DFT results

## Ti3CN2 (P4/nmm), (100) surface, 9.0 Å film
BEEF-vdW results
remark: doubtful: it includes the strain energy of another functional's geometry
surface energy: 3.02 J/m2

## V2RhGa (I4/mmm), (100) face, 4.1-Å-thick slab
GGA-PBEsol results
work function: 4.59 eV

## TiNbPt6 (P4/mmm)
GGA-PBEsol results
volume: 15.1 Å³/atom

## NiAuIn4 (P4/mmm), (101) surface, 14.6 Å film
HSE06 results
remark: doubtful: it includes the strain energy of another functional's geometry
surface energy: 0.81 J/m2

## ZrAg2In (P4mm)
r²SCAN results
calculated band gap: 0.00 eV

## Hf2TiGe2 (P4/mbm), (101) face, 9.8-Å-thick slab
LDA results
density of states within about 0.2 eV of the Fermi level: 1.004 states/eV per atom

## Co4Ni (C2/m), (100) face, 10.6-Å-thick slab
MS-PBEl results
work function: 4.45 eV

## P4N3Cl11 (R3), C incorporated on the N sublattice, 1 of 6 replaced
GGA-PBEsol results
net spin moment of the cell: 1 μB
largest spin moment on one atom: 0.340 μB

## Nb3N (Pnma)
HSE06 results
density of states within about 0.4 eV of the Fermi level: 0.330 states/eV per atom

## Ta3Ir5 (Pbam)
GGA-PBEsol results
formation energy: -0.59 eV/atom

## In4GaAs5 (Cm), neutral In vacancy (site 4 of 4), 30-atom cell
r2SCAN0 results
remark: doubtful
net spin moment of the cell: 3 μB

## C15 Laves phase TaV2
r2SCAN+SOC results
density of states within about 0.4 eV of the Fermi level: 1.259 states/eV per atom

## LaFeCoB2 (I-4m2), neutral La vacancy, 25-atom simulation cell
r²SCAN results
mean outward shift of the defect site's first shell of neighbours: -0.007 Å
largest shift of a host atom: 0.269 Å

## In2NAs (Pmc21), neutral In vacancy (site 2 of 2), 32-atom cell, from the pure elements
optPBE-vdW results
remark: doubtful: it includes the strain energy of another functional's geometry
formation energy: 2.40 eV

## InAl3P2As2 (P-4m2), neutral As-on-Al antisite defect (next to 2 As and 2 P), 32-atom cell, chemical potentials of the pure elements
LDA results
remark: doubtful: it includes the strain energy of another functional's geometry
formation energy: 2.42 eV

## BeCd4Te5 (I-4), Tl incorporated on the Cd sublattice, 1 of 12 replaced
r2SCAN+rVV10 results
net spin moment of the cell: 0.918 μB
largest spin moment on one atom: 0.151 μB

## Cu4Al3GaSe2Te6 (P1)
HSE06 results
remark: doubtful: it includes the strain energy of another functional's geometry
energy of mixing from Cu2Ga2SeTe3 and Cu2Al2SeTe3 in the Cm structure: -0.848 meV/atom

## BaSrAl4O8 (Imm2), neutral O vacancy (site 3 of 3), 28-atom cell, chemical potentials of the pure elements
TM results
remark: doubtful: it includes the strain energy of another functional's geometry
formation energy: 6.19 eV

## BaPdGe (P213)
WC results
density of states within about 0.4 eV of the Fermi level: 0.336 states/eV per atom

## Sr3Lu4O9 (R3), Y substituting for Lu (site 3 of 4), 1 in 8
r2SCAN+rVV10 results
calculated widest gap near the Fermi level: 3.750 eV
calculated gap between filled and empty levels: 3.750 eV

## Y3ScAl4 (Im-3m)
SevenNet-0 (machine-learned potential) results
volume: 22.5 Å³/atom

## cubic Laves phase TaCr2
PBEsol+DMFT results
largest lasting moment of a d shell in the paramagnet: 0.192 μB
largest instantaneous moment of a d shell: 1.971 μB

## HfS3 (hafnium trisulfide) (P21/m), Zr incorporated on the Hf sublattice, 1 of 12 replaced
rev-vdW-DF2 results
substitution energy: -0.13 eV

## scheelite-type BaWO4 (I41/a), Ag substituting for W, 1 in 8
GGA-PBEsol results
net spin moment of the cell: 3 μB
largest spin moment on one atom: 0.540 μB